Calculated properties

According to r2SCAN meta-GGA, Ti₂Cu₂Co₂ZnAl (No. 115) has a density of 7.126 g/cm³, a mean distance to the nearest neighbour of 2.525 Å, a lattice constant a of 4.148 Å, a lattice constant c of 5.866 Å and a mean distance from the Cu site to its 8 nearest neighbours of 2.540 Å.
At the MACE-MPA-0 (machine-learned potential) level, Hf₂TaTiCr₈ (No. 115) shows an elastic constant C44 of 74.68 GPa, a Poisson's ratio (Hill average) of 0.356, a longitudinal speed of sound in a polycrystal of 5.320 km/s, a transverse speed of sound in a polycrystal of 2.518 km/s and an elastic Debye temperature of 346.3 K.
According to EAM (force field), Ag₈Zr (No. 139) has an elastic constant C44 of 47.14 GPa, a Poisson's ratio (Hill average) of 0.373, a longitudinal speed of sound in a polycrystal of 3.577 km/s, a transverse speed of sound in a polycrystal of 1.610 km/s and an elastic Debye temperature of 207.8 K.
According to HSE06 hybrid DFT, Li₂MgSnSe₄ (No. 82) has a formation energy of -1.08 eV/atom.